First-principles data

Within RPBE on rescaled r²SCAN geometries, a free-standing 0.72 nm thick (0001) film of TaN (P-6m2) (5 atomic layers, both faces Ta-terminated, with 6.7 H atoms/nm² adsorbed in an ordered layer on the top face, 300 K, current along [1-100]) (remark: not checked against measurements; functionals differ widely on its moments) is found to have a ballistic-limit G/W (chemical potential shift Δμ = -0.2 eV) of 6.49 G₀/nm, a ballistic-limit G/W (chemical potential shift Δμ = -0.1 eV) of 5.66 G₀/nm, a ballistic-limit G/W (chemical potential shift Δμ = +0.1 eV) of 3.82 G₀/nm and a ballistic-limit G/W (chemical potential shift Δμ = +0.2 eV) of 3.23 G₀/nm. Within PBEsol on rescaled r²SCAN geometries, a free-standing (0001) nanofilm (thickness 3.11 nm) of Pt2Al3 (P-3m1) (30 atomic layers, both faces Al-terminated and cut 0.97 Å above the next Pt layer, 300 K, current along [11-20]) (remark: not checked against measurements) is found to have a ballistic-limit G/W (chemical potential shift Δμ = -0.2 eV) of 20.5 G₀/nm, a ballistic-limit G/W (chemical potential shift Δμ = -0.1 eV) of 20.1 G₀/nm, a ballistic-limit G/W (chemical potential shift Δμ = +0.1 eV) of 17.8 G₀/nm and a ballistic-limit G/W (chemical potential shift Δμ = +0.2 eV) of 16.6 G₀/nm. Within PBEsol on rescaled r²SCAN geometries, a free-standing 0.43 nm thick (10-11) film of NbSi2 (P6222) (11 atomic layers, both faces Si-terminated and cut 0.67 Å above the next Si layer, 300 K, current along [11-2-3]) (remark: not checked against measurements; the relaxation wasn't fully converged; functionals differ widely on its moments) is found to have a ballistic-limit G/W (chemical potential shift Δμ = -0.2 eV) of 1.90 G₀/nm, a ballistic-limit G/W (chemical potential shift Δμ = -0.1 eV) of 1.71 G₀/nm, a ballistic-limit G/W (chemical potential shift Δμ = +0.1 eV) of 1.67 G₀/nm and a ballistic-limit G/W (chemical potential shift Δμ = +0.2 eV) of 1.50 G₀/nm. A free-standing 1.12 nm thick (110) film of W (Im-3m) (5 atomic layers, with 7 Cl atoms/nm² adsorbed in an ordered layer on the top face, 300 K, current along [1-1-1]) was studied in RPBE on rescaled r²SCAN geometries (remark: not checked against measurements; the adsorbed atoms are so close that they probably repel and overlap), where its ballistic-limit G/W (chemical potential shift Δμ = -0.2 eV) equals 12.8 G₀/nm, its ballistic-limit G/W (chemical potential shift Δμ = -0.1 eV) equals 12.8 G₀/nm, its ballistic-limit G/W (chemical potential shift Δμ = +0.1 eV) equals 12.5 G₀/nm and its ballistic-limit G/W (chemical potential shift Δμ = +0.2 eV) equals 13.8 G₀/nm. Within r2SCAN, a free-standing (110) nanofilm (thickness 1.44 nm) of RuSi (Pm-3m) (7 atomic layers, 300 K, current along [1-10]) (remark: not checked against measurements) is found to have a ballistic-limit G/W (chemical potential shift Δμ = -0.2 eV) of 10.2 G₀/nm, a ballistic-limit G/W (chemical potential shift Δμ = -0.1 eV) of 9.43 G₀/nm, a ballistic-limit G/W (chemical potential shift Δμ = +0.1 eV) of 7.94 G₀/nm and a ballistic-limit G/W (chemical potential shift Δμ = +0.2 eV) of 7.41 G₀/nm. Within PBEsol + non-self-consistent spin-orbit coupling on rescaled r²SCAN geometries, a free-standing (10-10) nanofilm (thickness 1.2 nm) of Al3Ir (P63/mmc) (10 atomic layers, both faces Al-terminated, 300 K, current along [0001]) (remark: not checked against measurements; partly reconstructed from the ideal cut) is found to have a Sharvin conductance per unit width of 2.39 G₀/nm, a ballistic electrical conductance divided by cross-section area of 0.154 ×10¹⁵ S/m², a specific ballistic conductance (G/A) divided by its bulk value of 0.407 and a conductivity ratio σ/σ_bulk assuming equal, constant relaxation times of 0.179. Within RPBE on rescaled r²SCAN geometries, a free-standing 0.72 nm thick (100) film of Ta2Si (I4/mcm) (7 atomic layers, both faces Si-terminated, 300 K, current along [001]) (remark: not checked against measurements) is found to have a ballistic-limit G/W (chemical potential shift Δμ = -0.2 eV) of 6.87 G₀/nm, a ballistic-limit G/W (chemical potential shift Δμ = -0.1 eV) of 8.14 G₀/nm, a ballistic-limit G/W (chemical potential shift Δμ = +0.1 eV) of 6.17 G₀/nm and a ballistic-limit G/W (chemical potential shift Δμ = +0.2 eV) of 5.12 G₀/nm. Within r2SCAN, a free-standing (100) nanofilm (thickness 1.1 nm) of CuAl2 (I4/mcm) (11 atomic layers, both faces Al-terminated and cut 1.09 Å above the next Al layer, with 3.5 N atoms/nm² adsorbed in an ordered layer on the top face, 300 K, current along [001]) (remark: not checked against measurements; partly reconstructed from the ideal cut) is found to have a ballistic-limit G/W (chemical potential shift Δμ = -0.2 eV) of 9.02 G₀/nm, a ballistic-limit G/W (chemical potential shift Δμ = -0.1 eV) of 8.81 G₀/nm, a ballistic-limit G/W (chemical potential shift Δμ = +0.1 eV) of 7.33 G₀/nm and a ballistic-limit G/W (chemical potential shift Δμ = +0.2 eV) of 7.83 G₀/nm. Within r2SCAN, a free-standing (010) nanofilm (thickness 4.71 nm) of ZrSi2 (Cmcm) (31 atomic layers, both faces Si-terminated and cut 2.14 Å above the next Zr layer, 300 K, current along [100]) (remark: not checked against measurements) is found to have a ballistic-limit G/W (chemical potential shift Δμ = -0.2 eV) of 18.3 G₀/nm, a ballistic-limit G/W (chemical potential shift Δμ = -0.1 eV) of 18.4 G₀/nm, a ballistic-limit G/W (chemical potential shift Δμ = +0.1 eV) of 21.5 G₀/nm and a ballistic-limit G/W (chemical potential shift Δμ = +0.2 eV) of 24.3 G₀/nm. Within PBEsol on rescaled r²SCAN geometries, a free-standing (001) nanofilm (thickness 1.34 nm) of Cu3Al (Pmmn) (with the a axis shorter than b, 12 atomic layers, both faces Al/Cu-terminated and cut 0.77 Å above the next Cu layer, 300 K, current along [100]) (remark: not checked against measurements) is found to have a ballistic-limit G/W (chemical potential shift Δμ = -0.2 eV) of 14.4 G₀/nm, a ballistic-limit G/W (chemical potential shift Δμ = -0.1 eV) of 14.8 G₀/nm, a ballistic-limit G/W (chemical potential shift Δμ = +0.1 eV) of 15.6 G₀/nm and a ballistic-limit G/W (chemical potential shift Δμ = +0.2 eV) of 15.3 G₀/nm. Within RPBE on rescaled r²SCAN geometries, a free-standing (100) nanofilm (thickness 0.2 nm) of Nb3Al (Pm-3n) (1 atomic layer, both faces Al/Nb-terminated, 300 K, current along the more conductive in-plane <100> axis) (remark: not checked against measurements; functionals differ widely on its moments) is found to have a Sharvin conductance per unit width of 2.94 G₀/nm, a ballistic electrical conductance divided by cross-section area of 1.16 ×10¹⁵ S/m², a specific ballistic conductance (G/A) divided by its bulk value of 1.21, a conductivity ratio σ/σ_bulk assuming equal, constant relaxation times of 3.62 and a percentage of ballistic conductance carried by majority-spin electrons of 41 %. A free-standing (100) nanofilm (thickness 0.67 nm) of NbP (I41md) (4 atomic layers, with 2.6 N atoms/nm² adsorbed in an ordered layer on the top face, 300 K, current along [001]) was studied in r2SCAN (remark: not checked against measurements; magnetic here, unlike the bulk, perhaps spuriously; functionals differ widely on its moments), where its Sharvin conductance per unit width equals 1.99 G₀/nm, its ballistic electrical conductance divided by cross-section area equals 0.230 ×10¹⁵ S/m², its specific ballistic conductance (G/A) divided by its bulk value equals 9.08, its conductivity ratio σ/σ_bulk assuming equal, constant relaxation times equals 5.77, its percentage of ballistic conductance carried by majority-spin electrons equals 53 % and its ballistic conductance relative to the clean film along the same crystal direction equals 0.832. A free-standing (0001) nanofilm (thickness 1.28 nm) of WC (P-6m2) (9 atomic layers, both faces W-terminated, with 6.8 O atoms/nm² adsorbed in an ordered layer on the top face, 300 K, current along [1-100]) was studied in PBEsol + non-self-consistent spin-orbit coupling on rescaled r²SCAN geometries (remark: not checked against measurements), where its ballistic-limit G/W (chemical potential shift Δμ = -0.2 eV) equals 6.18 G₀/nm, its ballistic-limit G/W (chemical potential shift Δμ = -0.1 eV) equals 6.01 G₀/nm, its ballistic-limit G/W (chemical potential shift Δμ = +0.1 eV) equals 5.81 G₀/nm and its ballistic-limit G/W (chemical potential shift Δμ = +0.2 eV) equals 6.16 G₀/nm. A free-standing 0.49 nm thick (110) film of Ni (Fm-3m) (4 atomic layers, 300 K, current along [1-10]) was studied in RPBE on rescaled PBEsol geometries (remark: not checked against measurements), where its ballistic-limit G/W (chemical potential shift Δμ = -0.2 eV) equals 10.3 G₀/nm, its ballistic-limit G/W (chemical potential shift Δμ = -0.1 eV) equals 9.91 G₀/nm, its ballistic-limit G/W (chemical potential shift Δμ = +0.1 eV) equals 10.4 G₀/nm and its ballistic-limit G/W (chemical potential shift Δμ = +0.2 eV) equals 11.4 G₀/nm. A free-standing (101) nanofilm (thickness 1.16 nm) of Al3Hf (I4/mmm) (D022 structure, 13 atomic layers, both faces Al-terminated and cut 0.90 Å above the next Al layer, 300 K, current along [1-1-1]) was studied in PBEsol on rescaled r²SCAN geometries (remark: not checked against measurements; partly reconstructed from the ideal cut), where its ballistic-limit G/W (chemical potential shift Δμ = -0.2 eV) equals 6.85 G₀/nm, its ballistic-limit G/W (chemical potential shift Δμ = -0.1 eV) equals 6.28 G₀/nm, its ballistic-limit G/W (chemical potential shift Δμ = +0.1 eV) equals 4.30 G₀/nm and its ballistic-limit G/W (chemical potential shift Δμ = +0.2 eV) equals 3.75 G₀/nm. A free-standing (110) nanofilm (thickness 0.42 nm) of AuAl2 (Fm-3m) (2 atomic layers, 300 K, current along [001]) was studied in PBEsol on rescaled r²SCAN geometries (remark: not checked against measurements), where its ballistic-limit G/W (chemical potential shift Δμ = -0.2 eV) equals 4.08 G₀/nm, its ballistic-limit G/W (chemical potential shift Δμ = -0.1 eV) equals 3.80 G₀/nm, its ballistic-limit G/W (chemical potential shift Δμ = +0.1 eV) equals 3.87 G₀/nm and its ballistic-limit G/W (chemical potential shift Δμ = +0.2 eV) equals 4.26 G₀/nm. Within r2SCAN, a free-standing (110) nanofilm (thickness 2.95 nm) of TiAl (P4/mmm) (indices of the four-atom cell, 21 atomic layers, both faces Al-terminated, 300 K, current along [1-10]) (remark: not checked against measurements; magnetic here, unlike the bulk, perhaps spuriously; functionals differ widely on its moments) is found to have a ballistic-limit G/W (chemical potential shift Δμ = -0.2 eV) of 23.9 G₀/nm, a ballistic-limit G/W (chemical potential shift Δμ = -0.1 eV) of 23.8 G₀/nm, a ballistic-limit G/W (chemical potential shift Δμ = +0.1 eV) of 23.9 G₀/nm and a ballistic-limit G/W (chemical potential shift Δμ = +0.2 eV) of 24.1 G₀/nm. Within PBEsol + non-self-consistent spin-orbit coupling on rescaled r²SCAN geometries, a free-standing (110) nanofilm (thickness 1.46 nm) of PtAl2 (Fm-3m) (7 atomic layers, 300 K, current along [001]) (remark: not checked against measurements) is found to have a ballistic-limit G/W (chemical potential shift Δμ = -0.2 eV) of 10.7 G₀/nm, a ballistic-limit G/W (chemical potential shift Δμ = -0.1 eV) of 10.7 G₀/nm, a ballistic-limit G/W (chemical potential shift Δμ = +0.1 eV) of 10.3 G₀/nm and a ballistic-limit G/W (chemical potential shift Δμ = +0.2 eV) of 10.4 G₀/nm. A free-standing (112) nanofilm (thickness 1.13 nm) of NbAs (I41md) (10 atomic layers, unlike faces with the top one Nb-terminated, with 3.2 N atoms/nm² adsorbed in an ordered layer on the top face, 300 K, current along [11-1]) was studied in PBEsol on rescaled r²SCAN geometries (remark: not checked against measurements; functionals differ widely on its moments), where its ballistic-limit G/W (chemical potential shift Δμ = -0.2 eV) equals 2.16 G₀/nm, its ballistic-limit G/W (chemical potential shift Δμ = -0.1 eV) equals 2.37 G₀/nm, its ballistic-limit G/W (chemical potential shift Δμ = +0.1 eV) equals 2.99 G₀/nm and its ballistic-limit G/W (chemical potential shift Δμ = +0.2 eV) equals 2.93 G₀/nm. A free-standing (100) nanofilm (thickness 1.12 nm) of PdSi (Pnma) (16 atomic layers, both faces Si-terminated and cut 0.97 Å above the next Pd layer, 300 K, current along [010]) was studied in RPBE on rescaled r²SCAN geometries (remark: not checked against measurements), where its ballistic-limit G/W (chemical potential shift Δμ = -0.2 eV) equals 6.67 G₀/nm, its ballistic-limit G/W (chemical potential shift Δμ = -0.1 eV) equals 6.45 G₀/nm, its ballistic-limit G/W (chemical potential shift Δμ = +0.1 eV) equals 5.31 G₀/nm and its ballistic-limit G/W (chemical potential shift Δμ = +0.2 eV) equals 5.00 G₀/nm. Within r2SCAN, a free-standing 1.75 nm thick (001) film of TiSi (Pnma) (28 atomic layers, both faces Si/Ti-terminated and cut 1.13 Å above the next Si/Ti layer, 300 K, current along [100]) (remark: not checked against measurements) is found to have a ballistic-limit G/W (chemical potential shift Δμ = -0.2 eV) of 5.02 G₀/nm, a ballistic-limit G/W (chemical potential shift Δμ = -0.1 eV) of 4.52 G₀/nm, a ballistic-limit G/W (chemical potential shift Δμ = +0.1 eV) of 5.30 G₀/nm and a ballistic-limit G/W (chemical potential shift Δμ = +0.2 eV) of 4.85 G₀/nm. Within PBEsol, a free-standing (111) nanofilm (thickness 1.13 nm) of Pt (Fm-3m) (5 atomic layers, with 7.5 F atoms/nm² adsorbed in an ordered layer on the top face, 300 K, current along [10-1]) (remark: not checked against measurements) is found to have a Sharvin conductance per unit width of 22.4 G₀/nm, a ballistic electrical conductance divided by cross-section area of 1.53 ×10¹⁵ S/m², a specific ballistic conductance (G/A) divided by its bulk value of 0.718, a conductivity ratio σ/σ_bulk assuming equal, constant relaxation times of 0.452 and a ballistic conductance relative to the clean film along the same crystal direction of 0.778. Within PBEsol + non-self-consistent spin-orbit coupling on rescaled r²SCAN geometries, a free-standing (100) nanofilm (thickness 1.13 nm) of HfN (Fm-3m) (5 atomic layers, 300 K, current along [011]) (remark: not checked against measurements) is found to have a Sharvin conductance per unit width of 13.6 G₀/nm, a ballistic electrical conductance divided by cross-section area of 0.939 ×10¹⁵ S/m², a specific ballistic conductance (G/A) divided by its bulk value of 0.819 and a conductivity ratio σ/σ_bulk assuming equal, constant relaxation times of 0.715. Within r2SCAN, a free-standing (0001) nanofilm (thickness 0.67 nm) of Re (P63/mmc) (3 atomic layers, 300 K, current along [11-20]) (remark: not checked against measurements) is found to have a ballistic-limit G/W (chemical potential shift Δμ = -0.2 eV) of 13.6 G₀/nm, a ballistic-limit G/W (chemical potential shift Δμ = -0.1 eV) of 14.6 G₀/nm, a ballistic-limit G/W (chemical potential shift Δμ = +0.1 eV) of 14.2 G₀/nm and a ballistic-limit G/W (chemical potential shift Δμ = +0.2 eV) of 12.7 G₀/nm.